Simulation summary

Compound & System & Method & Remark & Result \\
\hline
Si(110), with one H on each top Si atom & etch step (*Si)SiH3 → *SiH + SiH2(g) (SiH2 leaving; once the site has reacted with 2 H2), 1.25 nm² cell & HSE06-D3(BJ)//r²SCAN+rVV10 & its k-points omit Γ, so the gap may be too wide; may include the relief of strain in an etched pit & calculated HOMO–LUMO gap of the thin slab after the step (including surface states, any gaseous product removed) 2.55 eV; highest occupied energy level of the slab relative to vacuum after the reaction step and removal of any gaseous product -5.59 eV; position of the slab's lowest empty electronic level after the step and loss of any gaseous product (vacuum level set to zero) -3.03 eV \\
pristine β-Si$_{3}$N$_{4}$(0001) & etch step *Si + *NH2 + HBr(g) → *Si-Br + NH3(g) (HBr turning NH2 into NH3; once the site has reacted with 2 HBr), in-plane cell area of 1.50 nm² & HSE06-D3(BJ)//r²SCAN+rVV10 & the surface is metastable, as it has a lower form & calculated electronic band gap of the thin slab prior to the step, with surface states included 3.49 eV; E$_{HOMO}$ (slab, before reaction, vs. vacuum) -6.59 eV; vacuum-aligned LUMO level of the starting slab -3.10 eV; calculated electronic gap of the thin slab model at the TS geometry, counting surface states 2.40 eV \\